{"compound": "Ca2PbBr6", "system": "Se substituting for Br (next to 1 Ca and 2 Pb) in a sheet, 1 in 18", "method": "r2SCAN+rVV10", "total spin magnetic moment of the cell [Bohr magnetons]": 1, "largest local spin magnetic moment μ_spin [Bohr magnetons]": 0.520}
{"compound": "monoclinic O4WZn", "system": "iridium-on-zinc substitution (Ir_Zn), substitution level 1/4", "method": "DFT-LDA", "remark": "doubtful", "total spin magnetic moment of the cell [Bohr magnetons]": 0.000, "largest local spin magnetic moment μ_spin [Bohr magnetons]": 0.000}
{"compound": "O4SiZn2", "space_group": "I-42d", "system": "palladium-on-zinc substitution (Pd_Zn), substitution level 1/12", "method": "r2SCAN+rVV10", "total spin magnetic moment of the cell [Bohr magnetons]": 2, "largest local spin magnetic moment μ_spin [Bohr magnetons]": 1.339}
{"compound": "Cu2In2S6Si", "space_group": "Cc", "system": "neutral copper vacancy (V_Cu) (site 2 of 2), supercell of 44 atoms", "method": "DFT (PBEsol)", "remark": "doubtful", "total spin magnetic moment of the cell [Bohr magnetons]": 0.240, "largest local spin magnetic moment μ_spin [Bohr magnetons]": 0.051}